* monoclinic PbCa2Cl6 [C2/m, no. 12]: revTPSS electron effective mass 0.88 m_e
* orthorhombic Zn2SiO4 [Pbam, no. 55]: r2SCAN+rVV10 electron effective mass 0.30 m_e
* orthorhombic InYN2 [Pmn21, no. 31]: TASK electron effective mass 0.32 m_e
* Na2TlPSe4 [I-42m]: r²SCAN electron effective mass 2.37 m_e
* RbCdInI6 [P312]: r2SCAN+D3(BJ)-ATM electron effective mass 0.64 m_e
* tetragonal Ca4GeS5 [I4, no. 79]: MS1 (remark: doubtful: the cell isn't fully relaxed) electron effective mass 0.47 m_e
* trigonal SrSbAsO6 [P312, no. 149]: LAK electron effective mass 0.41 m_e
* monoclinic PbLi2Cl4 [C2/m, no. 12]: r²SCAN electron effective mass 0.62 m_e
* cubic VGaO4 [Fd-3m, no. 227]: GGA-PBEsol electron effective mass 1.73 m_e
* Na3UO4 [I4/mmm]: GGA-PBEsol (remark: doubtful: the gap is so narrow that the bands may be inverted) electron effective mass 2.75 m_e
* Al3PAs2 [I-4m2]: GGA-PBEsol (remark: doubtful) electron effective mass 0.32 m_e
* tetragonal TiSi4C5 [I-4, no. 82]: MS0 electron effective mass 0.85 m_e
* rhombohedral Al3InP3Sb [R3m, no. 160]: SOGGA (remark: doubtful: the gap is so narrow that the bands may be inverted) electron effective mass 0.32 m_e
* monoclinic PtZrHfSe6 [Cm, no. 8]: r2SCAN+SOC (remark: doubtful) electron effective mass 1.13 m_e
* monoclinic TaLu2LiO6 [P21/c, no. 14]: GGA-PBEsol electron effective mass 1.25 m_e
* trigonal RuZrCl6 [P31m, no. 157]: TM electron effective mass 2.16 m_e